Relaxed structures from a DFT study of C on Si's site next to Cl on C's site in SiC (P63mc)

They can include metastable forms and reference structures, such as a clean host or a free molecule. Learned potentials proposed many of the starting structures, and made any amorphous part.

A periodic cell (C80ClSi79, charge -1), relaxed in HSE06:
160
Lattice="-6.1558 10.6622 0 7.6948 -2.6655 -10.0772 -12.3116 -5.3311 0" pbc="T T T"
Si -0.013 -5.329 -10.072
Si 1.541 -2.666 -10.075
Si 4.627 -2.668 -10.071
Si -9.239 0.016 -10.064
Si -7.705 2.66 -10.065
Si 1.548 2.665 -10.076
Si -3.075 5.331 -10.073
Si 0.015 5.35 -10.06
Si -4.617 -6.209 -8.281
C -6.219 -5.285 -8.185
C -3.014 -5.287 -8.178
C -7.7 -2.651 -8.188
C -4.616 -2.665 -8.186
C -1.527 -2.657 -8.191
C 1.552 -2.669 -8.184
C 4.644 -2.667 -8.161
C -9.238 0.015 -8.17
C -6.157 0.007 -8.194
C -3.08 -0.001 -8.199
C -0.002 0.004 -8.202
C 3.075 -0.001 -8.19
C -10.772 2.611 -8.192
C -7.719 2.668 -8.156
C -4.622 2.661 -8.194
C -1.54 2.661 -8.198
C 1.541 2.663 -8.193
C -6.146 5.331 -8.181
C -3.069 5.33 -8.186
C 0.006 5.339 -8.169
Si 0.008 -3.552 -7.56
Si -6.168 -3.542 -7.566
Si -3.063 -3.542 -7.567
Si -7.706 -0.876 -7.552
Si -4.622 -0.884 -7.567
Si -1.537 -0.883 -7.573
Si 1.539 -0.887 -7.571
Si 4.619 -0.878 -7.559
Si -6.173 1.781 -7.555
Si -3.082 1.775 -7.566
Si 0.001 1.777 -7.566
Si 3.081 1.778 -7.563
Si -4.608 4.443 -7.563
Si -1.527 4.442 -7.551
Si 1.542 4.439 -7.551
Si -7.692 4.457 -7.552
Si -3.055 7.109 -7.553
Si -9.283 1.788 -7.489
Si 0.051 7.116 -7.491
C -7.696 -6.217 -5.654
C -9.233 -3.558 -5.665
C -6.165 -3.506 -5.657
C -3.063 -3.501 -5.657
C -10.772 -0.922 -5.672
C -7.72 -0.866 -5.657
C -4.629 -0.873 -5.67
C -1.537 -0.871 -5.674
C 1.539 -0.891 -5.672
C -6.207 1.789 -5.66
C -3.094 1.78 -5.671
C -0.004 1.772 -5.672
C -4.603 4.445 -5.665
C -1.52 4.441 -5.662
C -6.133 7.116 -5.66
C -3.02 7.111 -5.66
C -12.156 1.796 -5.566
C -9.384 1.805 -5.564
Cl -10.767 4.424 -5.622
C -7.68 4.456 -5.644
Si -7.725 -2.62 -5.033
Si -4.619 -2.631 -5.025
Si -1.504 -2.625 -5.034
Si -12.253 0.016 -5.009
Si -9.306 0.03 -4.996
Si -6.183 0.008 -5.039
Si -3.087 0.008 -5.05
Si 0.002 0.006 -5.043
Si 3.06 0.002 -5.041
Si -13.764 2.653 -5.018
Si -7.773 2.66 -5.017
Si -4.639 2.665 -5.041
Si -1.543 2.671 -5.045
Si 1.534 2.66 -5.042
Si -6.119 5.34 -5.029
Si -3.047 5.327 -5.039
Si -4.579 7.998 -5.038
Si -6.368 -5.177 -4.947
Si -9.017 5.489 -4.946
C -10.77 1.891 -4.747
C -10.77 2.592 -3.3
C -9.229 -5.337 -3.162
C -10.773 -2.674 -3.156
C -3.085 -0.005 -3.169
C 0.002 -0.003 -3.16
C -4.622 2.663 -3.154
C -1.545 2.656 -3.161
C -3.076 5.33 -3.152
C -4.604 7.998 -3.152
C -7.697 -2.67 -3.144
C -4.616 -2.657 -3.143
C -12.332 -0.024 -3.143
C -9.215 -0.029 -3.124
C -6.156 0 -3.148
C -13.845 2.66 -3.143
C -7.695 2.662 -3.142
C -12.322 5.342 -3.131
C -9.216 5.347 -3.13
C -6.146 5.336 -3.142
C -7.685 8.004 -3.147
Si -10.774 0.863 -2.588
Si -12.279 3.516 -2.573
Si -9.262 3.519 -2.574
Si -10.767 -4.449 -2.528
Si -7.719 -4.436 -2.49
Si -12.319 -1.778 -2.529
Si -9.237 -1.784 -2.501
Si -6.164 -1.772 -2.51
Si -3.071 -1.768 -2.512
Si -13.844 0.873 -2.515
Si -7.7 0.875 -2.511
Si -4.616 0.886 -2.519
Si -1.549 0.881 -2.534
Si -15.38 3.554 -2.514
Si -6.156 3.552 -2.517
Si -3.078 3.552 -2.518
Si -10.772 6.235 -2.512
Si -7.667 6.237 -2.488
Si -4.603 6.223 -2.51
Si -6.143 8.89 -2.509
C -10.738 -4.465 -0.663
C -12.312 -1.741 -0.664
C -1.572 0.867 -0.667
C -12.293 3.542 -0.66
C -9.248 3.546 -0.662
C -9.241 -1.792 -0.623
C -6.157 -1.781 -0.618
C -13.851 0.89 -0.622
C -10.769 0.879 -0.642
C -7.692 0.884 -0.62
C -4.614 0.884 -0.619
C -15.384 3.554 -0.619
C -6.154 3.554 -0.626
C -3.071 3.551 -0.636
C -13.852 6.213 -0.606
C -10.772 6.219 -0.627
C -7.69 6.226 -0.608
C -4.612 6.227 -0.617
C -9.232 8.881 -0.618
C -6.151 8.894 -0.63
Si -12.311 -5.268 -0.003
Si -13.793 -2.697 -0.01
Si -10.833 -2.701 -0.003
Si -12.303 0.001 -0.019
Si -9.243 -0.014 -0.013
Si -10.77 2.644 -0.019
Si -13.846 2.663 -0.011
Si -7.699 2.663 -0.018
Si -4.602 2.668 -0.007
Si -12.309 5.319 -0.01
Si -9.234 5.323 -0.011
Si -3.073 5.323 -0.003

A periodic cell (C80ClSi79, charge +2, net moment 1 μB), relaxed in HSE06:
160
Lattice="-6.1558 10.6622 0 7.6948 -2.6655 -10.0772 -12.3116 -5.3311 0" pbc="T T T"
Si -0.016 -5.346 -10.065
Si -7.7 -2.648 -10.072
Si -4.621 2.653 -10.074
Si 1.539 2.685 -10.068
Si -9.208 0.046 -10.025
Si -7.718 2.619 -10.022
C -6.19 -5.296 -8.198
C -3.072 -5.323 -8.193
C -4.613 -2.668 -8.192
C -1.535 -2.657 -8.194
C 1.506 -2.671 -8.189
C 4.564 -2.653 -8.198
C -7.706 -2.644 -8.186
C -6.13 -0.013 -8.193
C -3.068 -0.004 -8.193
C 0.007 0.02 -8.191
C 3.067 0.01 -8.185
Cl -10.791 2.675 -8.229
C -4.619 2.653 -8.187
C -1.54 2.658 -8.194
C 1.556 2.722 -8.178
C -6.195 5.284 -8.177
C -3.095 5.326 -8.186
C -0.012 5.324 -8.194
C -9.158 0.169 -8.085
C -7.796 2.514 -8.083
Si -0.024 -3.578 -7.553
Si -6.177 -3.504 -7.552
Si -3.061 -3.52 -7.555
Si -4.6 -0.891 -7.559
Si -1.528 -0.876 -7.559
Si 1.526 -0.885 -7.556
Si -3.078 1.767 -7.558
Si 0.012 1.799 -7.555
Si 3.075 1.795 -7.551
Si -4.634 4.423 -7.552
Si -1.569 4.411 -7.555
Si -3.141 7.101 -7.555
Si -4.636 -5.898 -7.465
Si -7.662 -0.875 -7.534
Si 4.589 -0.872 -7.542
Si -6.136 1.742 -7.535
Si -7.728 4.373 -7.518
Si 1.578 4.509 -7.523
Si -0.292 6.966 -7.467
C -8.728 1.487 -7.356
C -9.12 1.713 -5.861
C -7.696 -6.22 -5.657
C -9.231 -3.552 -5.659
C -6.152 -3.56 -5.66
C -3.075 -3.556 -5.663
C -7.67 -0.912 -5.65
C -4.609 -0.897 -5.666
C -1.534 -0.888 -5.661
C 1.536 -0.888 -5.659
C -12.327 1.769 -5.665
C -6.123 1.764 -5.652
C -3.069 1.774 -5.664
C 0.005 1.783 -5.659
C -4.618 4.438 -5.658
C -1.542 4.445 -5.664
C -10.771 4.458 -5.662
C -6.16 7.102 -5.661
C -3.083 7.108 -5.664
C -10.768 -0.878 -5.647
C -7.696 4.433 -5.641
Si -9.202 -0.019 -5.051
Si -10.722 2.636 -5.137
Si -6.173 -5.324 -5.014
Si -10.769 -2.662 -5.043
Si -7.689 -2.676 -5.024
Si -4.614 -2.666 -5.034
Si -1.537 -2.665 -5.043
Si -6.142 -0.01 -5.027
Si -3.079 -0.003 -5.049
Si -0.001 0.004 -5.043
Si 3.073 0.004 -5.041
Si -7.659 2.648 -5.05
Si -4.603 2.661 -5.032
Si -1.539 2.667 -5.047
Si -9.212 5.34 -5.016
Si -6.151 5.329 -5.029
Si -3.087 5.33 -5.032
Si -0.001 5.311 -5.021
Si -4.623 7.996 -5.043
Si -1.559 8.006 -5.02
C -9.23 -5.336 -3.154
C -10.77 -2.656 -3.154
C -9.225 0.005 -3.164
C -3.092 -0.003 -3.16
C -10.746 2.649 -3.224
C -7.692 2.657 -3.163
C -1.545 2.682 -3.159
C -7.702 7.993 -3.154
C -4.612 7.997 -3.155
C -7.694 -2.679 -3.134
C -4.62 -2.669 -3.147
C -12.314 0.002 -3.147
C -6.155 -0.008 -3.142
C -0.005 0.006 -3.127
C -13.85 2.664 -3.147
C -4.616 2.667 -3.144
C -12.314 5.328 -3.138
C -9.236 5.331 -3.143
C -6.153 5.336 -3.139
C -3.084 5.339 -3.142
Si -10.745 -4.426 -2.555
Si -1.579 0.912 -2.57
Si -6.157 8.856 -2.556
Si -7.703 -4.453 -2.494
Si -12.313 -1.774 -2.526
Si -9.227 -1.773 -2.523
Si -6.159 -1.783 -2.51
Si -3.086 -1.778 -2.526
Si -13.854 0.887 -2.515
Si -10.763 0.887 -2.538
Si -7.69 0.888 -2.521
Si -4.627 0.891 -2.519
Si -12.295 3.543 -2.542
Si -9.227 3.546 -2.537
Si -15.389 3.554 -2.516
Si -6.156 3.557 -2.519
Si -3.088 3.564 -2.518
Si -10.775 6.219 -2.512
Si -7.696 6.217 -2.515
Si -4.619 6.231 -2.5
C -1.585 0.916 -0.66
C -10.761 -4.434 -0.639
C -12.316 -1.774 -0.629
C -9.238 -1.777 -0.624
C -6.171 -1.786 -0.614
C -13.852 0.888 -0.624
C -10.771 0.891 -0.639
C -7.698 0.894 -0.627
C -4.632 0.893 -0.622
C -15.382 3.55 -0.625
C -12.3 3.545 -0.643
C -9.235 3.553 -0.639
C -6.159 3.57 -0.621
C -3.09 3.569 -0.622
C -13.88 6.197 -0.584
C -10.782 6.218 -0.621
C -7.7 6.227 -0.621
C -4.621 6.259 -0.587
C -9.247 8.887 -0.626
C -6.16 8.874 -0.639
Si -0.025 0.016 -0.416
Si -10.778 -2.648 -0.015
Si -12.31 0.009 -0.008
Si -9.234 0.006 -0.008
Si -6.173 -0.004 -0.003
Si -3.111 -0.004 -0.02
Si -13.835 2.66 -0.003
Si -10.766 2.664 -0.007
Si -7.695 2.673 -0.005
Si -4.628 2.674 0
Si -1.551 2.697 -0.02
Si -9.241 5.327 -0.008
Si -10.79 7.99 0
Si -7.718 7.995 -0.015

A periodic cell (C80ClSi79, charge +3), relaxed in HSE06:
160
Lattice="-6.1558 10.6622 0 7.6948 -2.6655 -10.0772 -12.3116 -5.3311 0" pbc="T T T"
Si -1.532 -2.679 -10.073
Si 7.68 -2.667 -10.075
Si -3.079 -0.038 -10.068
Si 0.04 -0.047 -10.07
Si 3.087 0.028 -10.072
Si -7.743 2.655 -10.072
Si 1.581 2.664 -10.07
Si 3.047 5.329 -10.073
Si 0.058 -5.33 -10.038
Si 1.57 -2.617 -10.043
Si 4.595 -2.603 -10.049
Si -4.897 2.472 -9.97
Si -1.259 2.472 -9.971
Si -0.059 5.335 -10.039
C -3.075 5.845 -9.892
C -3.077 5.418 -8.424
C -6.153 -5.324 -8.193
C -3.071 -5.33 -8.192
C -7.694 -2.66 -8.191
C -4.615 -2.664 -8.192
C -1.538 -2.659 -8.189
C 1.533 -2.639 -8.174
C 4.621 -2.64 -8.181
C -9.238 0.002 -8.186
C -6.161 0 -8.189
C -3.078 -0.003 -8.191
C -0.001 0.006 -8.184
C 3.077 0.015 -8.184
C -10.774 2.669 -8.191
C -7.698 2.663 -8.188
C -4.618 2.666 -8.179
C -1.538 2.669 -8.18
C 1.543 2.671 -8.184
C -6.162 5.345 -8.18
C 0.008 5.343 -8.182
Si -4.615 -6.217 -7.571
Si -3.075 -3.552 -7.568
Si -6.156 -3.548 -7.569
Si -7.701 -0.891 -7.55
Si -4.621 -0.891 -7.563
Si 4.618 -0.864 -7.558
Si -9.242 1.776 -7.553
Si -7.698 4.439 -7.563
Si -4.618 4.485 -7.616
Si -1.536 4.486 -7.615
Si 0.005 7.126 -7.552
Si -3.078 7.179 -7.556
Si -0.009 -3.536 -7.544
Si -1.538 -0.89 -7.548
Si 1.541 -0.865 -7.539
Si -6.185 1.762 -7.525
Si -3.077 1.756 -7.549
Si 0.03 1.772 -7.522
Si 3.089 1.787 -7.544
Si 1.546 4.446 -7.547
C -7.708 -6.221 -5.67
C -6.156 -3.554 -5.67
C -3.075 -3.556 -5.67
C -10.774 -0.887 -5.66
C -7.692 -0.887 -5.653
C -4.616 -0.88 -5.669
C -1.542 -0.886 -5.653
C 1.537 -0.879 -5.653
C -12.314 1.782 -5.665
C -9.233 1.776 -5.661
C -3.077 1.775 -5.667
C -10.771 4.44 -5.674
C -7.678 4.432 -5.675
C -4.597 4.456 -5.714
C -1.559 4.456 -5.713
C -6.166 7.118 -5.652
C -3.085 7.106 -5.678
C -9.224 -3.545 -5.646
C -6.152 1.773 -5.649
C 0.004 1.782 -5.649
Si -6.173 -5.343 -5.094
Si -4.616 -2.653 -5.095
Si -4.61 2.676 -5.055
Si -1.542 2.676 -5.052
Si -9.212 5.316 -5.096
Si -6.146 5.335 -5.058
Si -3.078 5.335 -5.05
Si -0.006 5.333 -5.055
Si -9.237 -5.323 -5.034
Si -10.765 -2.658 -5.027
Si -7.682 -2.658 -5.024
Si -1.552 -2.657 -5.025
Si -9.235 -0.001 -5.036
Si -6.154 -0.007 -5.029
Si -3.078 -0.002 -5.031
Si -0.002 0.003 -5.028
Si -10.772 2.661 -5.046
Si -7.694 2.659 -5.04
Si -4.626 8.005 -5.037
Si -1.542 7.995 -5.048
C -4.614 -2.674 -3.182
C -12.318 -0.006 -3.164
C -13.863 2.66 -3.158
C -7.686 2.654 -3.15
C -4.614 2.677 -3.164
C -1.54 2.669 -3.161
C -12.33 5.309 -3.18
C -9.212 5.306 -3.182
C -6.154 5.33 -3.163
C -3.082 5.333 -3.165
C -9.232 -5.331 -3.145
C -10.761 -2.665 -3.141
C -7.661 -2.66 -3.105
C -9.228 -0.006 -3.147
C -6.14 -0.012 -3.129
C -3.089 -0.006 -3.132
C -0.005 0.001 -3.144
C -10.774 2.657 -3.148
C -7.726 8.005 -3.108
C -4.629 8 -3.149
Si -10.771 6.192 -2.885
Si -10.776 -4.441 -2.52
Si -7.703 -4.444 -2.527
Si -12.308 -1.78 -2.525
Si -9.221 -1.778 -2.511
Si -6.104 -1.778 -2.487
Si -3.127 -1.774 -2.488
Si -13.855 0.879 -2.531
Si -10.774 0.871 -2.527
Si -7.689 0.874 -2.524
Si -4.616 0.91 -2.52
Si -1.542 0.891 -2.526
Si -12.322 3.525 -2.542
Si -9.226 3.523 -2.54
Si -15.401 3.552 -2.523
Si -6.151 3.555 -2.528
Si -3.075 3.56 -2.527
Si -7.684 6.219 -2.535
Si -4.616 6.222 -2.529
Si -6.169 8.89 -2.512
Cl -10.771 6.169 -0.65
C -10.786 -4.446 -0.626
C -12.296 -1.787 -0.629
C -9.176 -1.788 -0.618
C -13.853 0.867 -0.634
C -10.766 0.87 -0.63
C -7.676 0.85 -0.627
C -4.617 0.923 -0.621
C -1.552 0.876 -0.629
C -15.411 3.549 -0.625
C -12.333 3.503 -0.634
C -9.215 3.498 -0.633
C -6.156 3.559 -0.627
C -3.072 3.558 -0.631
C -13.859 6.216 -0.622
C -7.689 6.22 -0.627
C -4.612 6.224 -0.632
C -6.215 8.882 -0.62
C -5.925 -1.826 -0.506
C -9.461 8.842 -0.507
Si -13.847 -2.662 -0.003
Si -10.753 -2.67 -0.001
Si -12.31 -0.014 -0.004
Si -13.895 2.615 0.001
Si -3.077 5.326 -0.002

A periodic cell (C80ClSi79, charge +3), relaxed in HSE06:
160
Lattice="-6.1558 10.6622 0 7.6948 -2.6655 -10.0772 -12.3116 -5.3311 0" pbc="T T T"
Si -0.015 -5.345 -10.069
Si 1.538 2.686 -10.071
Si -9.198 0.051 -10.047
Si -7.716 2.609 -10.045
C -6.193 -5.289 -8.199
C -3.067 -5.328 -8.196
C -4.612 -2.67 -8.195
C -1.533 -2.656 -8.196
C 1.506 -2.671 -8.191
C 4.564 -2.653 -8.198
C -7.716 -2.632 -8.19
C -6.128 -0.014 -8.195
C -3.067 -0.003 -8.196
C 0.008 0.022 -8.193
C 3.068 0.012 -8.187
Cl -10.817 2.695 -8.246
C -4.633 2.656 -8.192
C -1.545 2.658 -8.196
C 1.557 2.727 -8.179
C -6.197 5.281 -8.178
C -3.093 5.326 -8.187
C -0.005 5.324 -8.196
C -9.163 0.223 -8.076
C -7.845 2.493 -8.074
Si -0.023 -3.575 -7.554
Si -6.177 -3.499 -7.552
Si -3.056 -3.517 -7.555
Si -4.589 -0.896 -7.559
Si -1.525 -0.875 -7.559
Si 1.526 -0.885 -7.557
Si -3.079 1.765 -7.557
Si 0.008 1.798 -7.555
Si 3.069 1.793 -7.55
Si -4.633 4.429 -7.55
Si -1.57 4.409 -7.555
Si -3.141 7.102 -7.557
Si -4.637 -5.889 -7.466
Si -7.634 -0.887 -7.522
Si 4.589 -0.871 -7.542
Si -6.11 1.725 -7.522
Si -7.726 4.387 -7.504
Si 1.566 4.502 -7.509
Si -0.297 6.964 -7.468
C -8.777 1.517 -7.386
C -9.108 1.707 -5.902
C -7.693 -6.22 -5.659
C -9.23 -3.552 -5.659
C -6.149 -3.561 -5.662
C -3.074 -3.556 -5.665
C -7.667 -0.913 -5.65
C -4.609 -0.896 -5.668
C -1.533 -0.887 -5.661
C 1.538 -0.887 -5.66
C -12.316 1.767 -5.667
C -6.121 1.764 -5.652
C -3.069 1.775 -5.666
C 0.004 1.781 -5.659
C -4.617 4.439 -5.658
C -1.54 4.446 -5.665
C -10.764 4.453 -5.664
C -6.157 7.104 -5.663
C -3.078 7.108 -5.666
C -10.772 -0.885 -5.643
C -7.692 4.442 -5.637
Si -9.211 -0.034 -5.056
Si -10.733 2.643 -5.132
Si -7.649 2.665 -5.054
Si -6.174 -5.325 -5.013
Si -7.687 -2.684 -5.022
Si -4.612 -2.666 -5.033
Si -1.535 -2.663 -5.043
Si -6.136 -0.012 -5.019
Si -3.077 -0.003 -5.048
Si 0.001 0.003 -5.042
Si 3.074 0.002 -5.044
Si -4.595 2.665 -5.029
Si -1.538 2.667 -5.047
Si 1.542 2.661 -5.04
Si -9.211 5.346 -5.011
Si -6.144 5.337 -5.026
Si -3.084 5.332 -5.032
Si -0.004 5.308 -5.016
Si -4.62 7.997 -5.046
Si -1.557 8.007 -5.021
C -9.226 -5.337 -3.156
C -10.768 -2.657 -3.154
C -9.222 0.009 -3.175
C -3.091 -0.003 -3.162
C -10.738 2.646 -3.231
C -13.844 2.662 -3.15
C -7.694 2.656 -3.173
C -1.544 2.682 -3.161
C -7.701 7.993 -3.154
C -4.609 7.996 -3.157
C -7.692 -2.679 -3.136
C -4.618 -2.669 -3.147
C -12.312 0.001 -3.147
C -6.153 -0.008 -3.141
C -0.002 0.005 -3.12
C -4.615 2.667 -3.145
C -12.311 5.328 -3.139
C -9.234 5.332 -3.142
C -6.151 5.338 -3.138
C -3.082 5.339 -3.142
Si -10.739 -4.426 -2.559
Si -1.582 0.914 -2.572
Si -6.154 8.852 -2.56
Si -7.701 -4.454 -2.497
Si -12.312 -1.776 -2.526
Si -9.225 -1.773 -2.527
Si -6.157 -1.784 -2.509
Si -3.084 -1.777 -2.527
Si -13.852 0.886 -2.517
Si -10.762 0.884 -2.539
Si -7.687 0.888 -2.523
Si -4.624 0.891 -2.519
Si -12.293 3.543 -2.547
Si -9.223 3.549 -2.538
Si -15.384 3.552 -2.528
Si -6.153 3.558 -2.522
Si -3.086 3.565 -2.519
Si -10.773 6.221 -2.512
Si -7.694 6.218 -2.515
Si -4.616 6.232 -2.503
C -1.586 0.917 -0.663
C -10.755 -4.436 -0.637
C -12.314 -1.776 -0.63
C -9.236 -1.774 -0.629
C -6.17 -1.786 -0.614
C -13.849 0.886 -0.625
C -10.768 0.891 -0.643
C -7.696 0.895 -0.632
C -4.63 0.893 -0.623
C -15.372 3.545 -0.634
C -12.295 3.544 -0.646
C -9.233 3.553 -0.643
C -6.158 3.571 -0.624
C -3.089 3.57 -0.622
C -13.881 6.195 -0.583
C -10.782 6.218 -0.621
C -7.7 6.227 -0.622
C -4.619 6.263 -0.586
C -9.244 8.887 -0.627
C -6.156 8.871 -0.637
Si -0.025 0.017 -0.442
Si -10.774 -2.646 -0.02
Si -15.394 0.018 -0.003
Si -12.305 0.007 -0.012
Si -9.231 0.008 -0.011
Si -6.172 -0.003 -0.005
Si -3.111 -0.005 -0.022
Si -13.827 2.656 -0.014
Si -10.761 2.663 -0.01
Si -7.693 2.674 -0.007
Si -4.628 2.674 -0.002
Si -1.55 2.698 -0.023
Si -12.315 5.318 -0.005
Si -9.241 5.327 -0.011
Si -10.788 7.991 -0.001
Si -7.717 7.993 -0.018

A periodic cell (C80ClSi79, charge +2, net moment 1 μB), relaxed in HSE06:
160
Lattice="-6.1558 10.6622 0 7.6948 -2.6655 -10.0772 -12.3116 -5.3311 0" pbc="T T T"
Si 0.072 -5.325 -10.053
Si 1.568 -2.647 -10.053
Si 4.599 -2.634 -10.059
Si -3.078 -0.037 -10.069
Si 0.038 -0.046 -10.073
Si 3.087 0.014 -10.075
Si -7.74 2.654 -10.074
Si 1.577 2.66 -10.072
Si -0.073 5.342 -10.054
Si 3.043 5.329 -10.076
Si -4.89 2.477 -9.973
Si -1.266 2.48 -9.975
C -3.075 5.911 -9.866
C -3.077 5.423 -8.376
C -6.153 -5.324 -8.193
C -3.07 -5.331 -8.194
C -7.695 -2.662 -8.192
C -4.615 -2.665 -8.193
C -1.537 -2.663 -8.191
C 1.533 -2.641 -8.174
C 4.621 -2.641 -8.18
C -9.241 0 -8.188
C -6.163 -0.004 -8.19
C -3.077 -0.006 -8.192
C 0 0.004 -8.185
C 3.077 0.013 -8.186
C -10.775 2.667 -8.193
C -7.699 2.661 -8.189
C -4.622 2.659 -8.18
C -1.535 2.663 -8.181
C 1.543 2.669 -8.185
C -6.155 5.339 -8.187
C 0 5.339 -8.187
Si -4.615 -6.218 -7.574
Si -3.073 -3.553 -7.569
Si -6.156 -3.55 -7.569
Si 0 -3.539 -7.551
Si -7.703 -0.892 -7.553
Si -4.621 -0.892 -7.562
Si -1.536 -0.894 -7.551
Si 4.617 -0.873 -7.562
Si -9.244 1.775 -7.556
Si -3.077 1.755 -7.553
Si -7.69 4.44 -7.568
Si 1.536 4.446 -7.554
Si -4.599 4.484 -7.618
Si -1.556 4.486 -7.617
Si -0.004 7.123 -7.558
Si -3.078 7.15 -7.565
Si 1.543 -0.875 -7.545
Si -6.184 1.761 -7.529
Si 0.027 1.769 -7.527
Si 3.087 1.783 -7.547
C -7.707 -6.219 -5.67
C -6.156 -3.553 -5.67
C -3.075 -3.556 -5.671
C -10.776 -0.887 -5.663
C -7.693 -0.888 -5.656
C -4.616 -0.881 -5.669
C -1.541 -0.887 -5.656
C 1.536 -0.879 -5.655
C -12.315 1.781 -5.666
C -9.234 1.776 -5.663
C -6.153 1.772 -5.652
C -3.077 1.773 -5.669
C 0.002 1.782 -5.652
C -10.771 4.439 -5.675
C -7.678 4.432 -5.677
C -4.597 4.454 -5.711
C -1.56 4.455 -5.71
C -6.163 7.115 -5.656
C -3.084 7.115 -5.67
C -9.226 -3.546 -5.65
Si -6.172 -5.342 -5.093
Si -4.615 -2.653 -5.087
Si -4.61 2.675 -5.055
Si -1.543 2.677 -5.052
Si -9.213 5.317 -5.095
Si -6.144 5.334 -5.061
Si -3.079 5.342 -5.053
Si -0.009 5.332 -5.058
Si -10.767 -2.659 -5.031
Si -7.685 -2.66 -5.026
Si -1.547 -2.66 -5.028
Si -9.236 -0.002 -5.038
Si -6.155 -0.008 -5.026
Si -3.077 -0.003 -5.029
Si -0.002 0.002 -5.03
Si 3.074 0.006 -5.037
Si -10.774 2.66 -5.048
Si -7.694 2.659 -5.042
Si -4.622 8.004 -5.039
Si -1.546 7.996 -5.048
C -4.614 -2.673 -3.178
C -12.318 -0.006 -3.164
C -13.86 2.662 -3.156
C -7.687 2.655 -3.153
C -4.614 2.673 -3.165
C -1.541 2.669 -3.162
C -12.328 5.31 -3.178
C -9.213 5.308 -3.181
C -6.154 5.328 -3.164
C -3.082 5.332 -3.164
C -9.233 -5.332 -3.147
C -10.763 -2.665 -3.144
C -7.667 -2.663 -3.115
C -9.229 -0.006 -3.15
C -6.143 -0.016 -3.132
C -3.087 -0.01 -3.134
C -0.006 0.001 -3.146
C -10.774 2.657 -3.15
C -7.72 8.001 -3.118
C -4.629 8 -3.149
Si -10.77 6.197 -2.867
Si -10.777 -4.443 -2.521
Si -7.705 -4.444 -2.528
Si -12.309 -1.78 -2.525
Si -9.221 -1.779 -2.513
Si -6.113 -1.785 -2.47
Si -3.117 -1.78 -2.471
Si -13.855 0.88 -2.532
Si -10.774 0.871 -2.528
Si -7.687 0.874 -2.519
Si -4.615 0.902 -2.515
Si -1.544 0.891 -2.52
Si -12.321 3.527 -2.54
Si -9.226 3.524 -2.539
Si -15.401 3.551 -2.523
Si -6.15 3.553 -2.528
Si -3.076 3.558 -2.527
Si -7.682 6.219 -2.535
Si -4.616 6.221 -2.529
Si -6.17 8.889 -2.514
C -10.785 -4.446 -0.627
C -12.295 -1.783 -0.63
C -9.178 -1.788 -0.622
C -13.853 0.867 -0.634
C -10.767 0.872 -0.631
C -7.68 0.864 -0.626
C -4.617 0.917 -0.622
C -1.548 0.89 -0.627
C -15.412 3.546 -0.626
C -12.331 3.503 -0.634
C -9.219 3.504 -0.634
C -6.154 3.556 -0.628
C -3.073 3.558 -0.631
C -13.862 6.21 -0.623
Cl -10.773 6.202 -0.635
C -7.686 6.214 -0.628
C -4.613 6.222 -0.632
C -6.214 8.882 -0.622
C -5.967 -1.8 -0.52
C -9.418 8.87 -0.52
Si -13.845 -2.663 -0.006
Si -10.75 -2.668 -0.004
Si -12.309 -0.012 -0.005
Si -9.22 -0.012 0.001
Si -0.02 0.001 -0.001
Si -13.895 2.616 0
Si -3.079 5.324 -0.003
